When the reaction IrCl(CO)3* + B* → Ir(CO)3* + BCl* on Ir(111) is calculated with r2SCAN+rVV10//rev-vdW-DF2 (remark: this method puts whole depositions too far uphill), the reaction energy relative to isolated adsorbed species, without coadsorbate interactions is -0.59 eV.
We ran rev-vdW-DF2 on cleavage of hydrogen from surface-bound CH₃CH₂CH₂, with CH₃CHCH₂ and H both staying adsorbed, on Al₃Ta(110) terminated by aluminum (remark: not checked against measurements) and found that its reaction energy relative to isolated adsorbed species, without coadsorbate interactions is 0.79 eV.
We ran HSE06-D3(BJ)//r2SCAN+rVV10 on the reaction [CH3S]* + MoCl5 → Cl* + [CH3S]MoCl4 at a full inhibitor layer of methanethiol (bound by MeSH + OH* → CH3S* + H2O; 4.5 per nm²) on amorphous Al2O3 with 7.2 OH per nm² (1.11 nm² cell) (remark: not checked against measurements; one patch of a glass that a learned potential made; the slab has a lower form) and found that its ΔE_rxn (separated reactants → separated products) is -0.85 eV.
When the reaction MoO2Cl2 → MoO2Cl* + Cl* at a full inhibitor layer of acetic acid (bound by AcOH → C2H3O2* + ½ H2; 7.4 per nm²) on pristine W(110) (1.48 nm² of surface per supercell) is calculated with rev-vdW-DF2//r2SCAN+rVV10 (remark: not checked against measurements; the inhibitors move aside, over an unknown barrier), the reaction energy to the adsorbed products, relative to the separated reactants is 0.63 eV.
When the reaction RuCp2* + O* → Ru(Cp)* + cyclo[CH(O)CHCHCHCH]* on Ru(10-11) is calculated with RPBE//rev-vdW-DF2 (remark: this method puts whole depositions too far uphill), the reaction energy relative to isolated adsorbed species, without coadsorbate interactions is -1.19 eV.
When the reaction CH3CH2CH* → CH3CH2C* + H* on Si-terminated TaSi2(10-12) is calculated with rev-vdW-DF2 (remark: not checked against measurements), the reaction energy relative to isolated adsorbed species, without coadsorbate interactions is -0.24 eV.
We ran r2SCAN+rVV10//rev-vdW-DF2 on the reaction CH2C* → CHC* + H* on Si-terminated Mo3Si(110) (remark: not checked against measurements) and found that its reaction energy relative to isolated adsorbed species, without coadsorbate interactions is 0.54 eV.
When the reaction SiH3OC(CH3)(CHC(CH3)(O))* → acac* + SiH3* on Ru/Si-terminated CsCl-type RuSi(110) (acac: acetylacetonate) is calculated with r2SCAN+rVV10//rev-vdW-DF2 (remark: not checked against measurements; a lower, chelated state may have been missed), the reaction energy relative to isolated adsorbed species, without coadsorbate interactions is 0.25 eV.
When the reaction cyclo[CH(SiCl2)CHCHCHCH]* → cyclo[CH(SiCl)CHCHCHCH]* + Cl* on Si-terminated hexagonal MoSi2(10-11) is calculated with RPBE//rev-vdW-DF2 (remark: not checked against measurements), the reaction energy relative to isolated adsorbed species, without coadsorbate interactions is -0.34 eV.
When the reaction Cl* + H* → HCl(g) (recombinative desorption) at neighbouring atoms of two dimers in one row (Si-Cl and C-H) on otherwise H-terminated Si(001)-(2×1) (slab model with a 2.36 nm² lateral cell) is calculated with rev-vdW-DF2//r2SCAN+rVV10 (remark: not checked against measurements; other bonds change too; the surface rearranged as it relaxed), the overall reaction energy, products separated is 3.46 eV, the ΔE_rxn (adsorbed products, before desorption) is 3.19 eV and the energy required to desorb the gaseous product is 0.27 eV.
When the reaction MoO2Cl2 → MoOCl2* + O* at a full inhibitor layer of hexanethiol (bound by HexSH → C6H13* + S* + ½ H2; 2.6 per nm²) on pristine Mo(110) (1.54 nm² of surface per supercell) is calculated with r2SCAN+rVV10 (remark: not checked against measurements; other bonds change too; the inhibitors move aside, over an unknown barrier), the reaction energy to the adsorbed products, relative to the separated reactants is -2.66 eV.
We ran rev-vdW-DF2 on the Langmuir–Hinshelwood step HCl* + O* → OH* + Cl* on Al/Ni-terminated NiAl(110) (remark: not checked against measurements) and found that its reaction energy relative to isolated adsorbed species, without coadsorbate interactions is -0.74 eV.
We ran RPBE//rev-vdW-DF2 on the SiCl₃N(CH₃)₂* → N(CH₃)₂* + SiCl₃* step on the Si-terminated PtSi(011) surface, indexed with b < a < c (remark: not checked against measurements) and found that its reaction energy relative to isolated adsorbed species, without coadsorbate interactions is -1.39 eV.
We ran optB88-vdW//rev-vdW-DF2 on the reaction Al(N(CH3)2)2* → Al(N(CH3)2)* + N(CH3)2* on Al-terminated Al3Ti(110) (remark: this method puts whole depositions too far uphill) and found that its reaction energy relative to isolated adsorbed species, without coadsorbate interactions is 0.63 eV.
When the elementary step BHN(C(CH₃)(NCH₃))(CH₃)* → BN(C(CH₃)(NCH₃))(CH₃)* + H* on the (111) surface of copper is calculated with optB88-vdW//rev-vdW-DF2 (remark: not checked against measurements), the reaction energy relative to isolated adsorbed species, without coadsorbate interactions is 0.02 eV.
We ran optB88-vdW//rev-vdW-DF2 on surface decomposition of SiBrCH₃* to SiCH₃* + Br* on the Si termination of TiSi₂(111) in the C54 phase (remark: not checked against measurements) and found that its reaction energy relative to isolated adsorbed species, without coadsorbate interactions is 0.10 eV.
When the surface step NH₃* + Cl* ⟶ NH₂* + HCl* on NiSi₂(111) terminated by Si is calculated with r2SCAN+rVV10//rev-vdW-DF2 (remark: not checked against measurements), the reaction energy relative to isolated adsorbed species, without coadsorbate interactions is 1.26 eV.
We ran optB88-vdW//r2SCAN+rVV10 on the reaction Mo(cht)(CO)3 → MoC10H8O3* (in which its C bonds to the surface's N; Mo(cht)(CO)3 = tricarbonyl(cycloheptatriene)molybdenum) on clean TiN(100) (1.16 nm² of surface per supercell) (remark: not checked against measurements) and found that its reaction energy to the adsorbed products, relative to the separated reactants is -1.35 eV.
When the reaction Si-O + HBr → Si-Br + H-O of one molecule with one Si-O bond in SiO₂ in non-crystalline form (typical-bond average, N = 3) is calculated with rev-vdW-DF2 on r2SCAN+rVV10 geometries (remark: the same calculation in r2SCAN+rVV10 missed its lab check on reaction energies; a learned potential made the glass; at some sites the attacked bond doesn't fully break), the reaction energy relative to the gas-phase molecule and the pristine glass (negative = exothermic) is 1.22 eV.
When the reaction O-[C6H11]* + HfCp(NMe2)3 → O-Hf(C5H5)(NMe2)2* + [C6H11]NMe2 (HfCp(NMe2)3 = (cyclopentadienyl)tris(dimethylamido)hafnium) at a full inhibitor layer of 3-hexyne (bound by hexyne + H* → C6H11*; 2.5 per nm²), less one molecule per cell, on amorphous HfO2 with 6.7 OH per nm² (1.19 nm² cell) is calculated with HSE06-D3(BJ)//r2SCAN+rVV10 (remark: not checked against measurements; one patch of a glass that a learned potential made), the reaction energy to the adsorbed products, relative to the separated reactants is -1.93 eV and the ΔE_rxn (separated reactants → separated products) is -1.24 eV.
We ran HSE06-D3(BJ)//r2SCAN+rVV10 on the reaction H2(g) + F* → H* + HF(g) (exchange with a surface group; the two bonds swap partners) at a surface Ge atom on fluorine-terminated Ge(111) surface (slab model with a 1.25 nm² lateral cell) (remark: not checked against measurements; a state may be no true minimum) and found that its pre-desorption reaction energy, from separated reactants to adsorbed products is -0.26 eV and its energy required to desorb the gaseous product is 0.20 eV.
When the reaction Te (adatom) + As (top layer) → Te (top layer) + As (adatom) (an adatom's exchange into the top layer) on unpassivated clean GaAs(110) surface (slab model with a 1.35 nm² lateral cell) is calculated with HSE06-D3(BJ)//r2SCAN+rVV10 (remark: not checked against measurements), the reaction energy is 0.10 eV.
We ran optB88-vdW//rev-vdW-DF2 on RuAl(100), Al-terminated: cyclo[CCCHCHCH]* → CHCHCHCC* (remark: not checked against measurements) and found that its reaction energy relative to isolated adsorbed species, without coadsorbate interactions is 1.26 eV.
We ran optB88-vdW//rev-vdW-DF2 on F–H bond scission of HF* to F* + H* over the Al termination of θ-CuAl₂(001) (remark: not checked against measurements) and found that its reaction energy relative to isolated adsorbed species, without coadsorbate interactions is -1.82 eV.
We ran rev-vdW-DF2//r2SCAN+rVV10 on the etch step (*Si)2(*SiBr)SiBr + H(g) → Si-H-Si, with the radical bridging the two atoms whose bond has parted (H• breaking the Si-Si dimer bond) on Si(100)(2×1)-Br, one Br atop each dimer atom (periodic surface cell, 1.18 nm² in area) (remark: not checked against measurements; its electronic state is in doubt) and found that its reaction energy from the separated reactants to the product is -1.06 eV.
We ran optB88-vdW//rev-vdW-DF2 on the SiH₃F* → SiH₂F* + H* step on the Ni-terminated δ-Ni₂Si(100) slab (axes b < a < c) (remark: not checked against measurements) and found that its reaction energy relative to isolated adsorbed species, without coadsorbate interactions is -0.23 eV.
When the reaction Rh(cod)* → Rh(cyclo[CH2CH2CHCHCH2CHCHCH])* + H* on Rh(111) (cod: 1,5-cyclooctadiene) is calculated with optB88-vdW//rev-vdW-DF2 (remark: this method puts whole depositions too far uphill), the reaction energy relative to isolated adsorbed species, without coadsorbate interactions is 0.18 eV.
We ran RPBE//rev-vdW-DF2 on the reaction CH3C* → CH2C* + H* on Si-terminated ZrSi2(021) (axes c < a < b) (remark: not checked against measurements) and found that its reaction energy relative to isolated adsorbed species, without coadsorbate interactions is 0.39 eV.
We ran HSE06-D3(BJ)//r2SCAN+rVV10 on the reaction MoCl5 → MoCl4* + Cl* at a full inhibitor layer of (dimethylamino)trimethylsilane (bound by SiMe3(NMe2) + H* → SiC3H9* + C2H7N; 3.0 per nm²) on hydroxylated monoclinic ZrO2(-111), with 4.5 bridging OH per nm² (1.33 nm² cell) (remark: not checked against measurements; in the adsorbed product the ligand only bridges to the surface) and found that its reaction energy to the adsorbed products, relative to the separated reactants is -0.69 eV.
We ran optB88-vdW//rev-vdW-DF2 on the transfer of one hydrogen atom from adsorbed Mo(NH₃)Cl₂ to the Mo/N-terminated β-Mo₂N(001) surface to leave adsorbed Mo(NH₂)Cl₂ (remark: this method puts whole depositions too far uphill) and found that its reaction energy relative to isolated adsorbed species, without coadsorbate interactions is -0.37 eV.
When Hf(NH)Cl₄(ads) → Hf(NH)Cl₃(ads) + Cl(ads) on HfN(100) with mixed Hf/N termination is calculated with rev-vdW-DF2 (remark: this method puts whole depositions too far uphill; the program warned about an electronic state), the reaction energy relative to isolated adsorbed species, without coadsorbate interactions is -0.47 eV.
When the reaction Si-N + HCl → Si-Cl + H-N of one molecule with one Si-N bond in hydrogenated amorphous silicon carbonitride (SiCN:H) with 39% H (modelled as Si36N22C28H54) (at one 1.77 Å bond picked as typical, with the attacked Si bonded to 1 N and 3 C, and the leaving N to 3 Si at angles of 113° and 119° to the bond) is calculated with rev-vdW-DF2 on r2SCAN+rVV10 geometries (remark: the same calculation in r2SCAN+rVV10 missed its lab check on reaction energies; the glass is a bond-switching model), the reaction energy relative to the gas-phase molecule and the pristine glass (negative = exothermic) is 0.69 eV.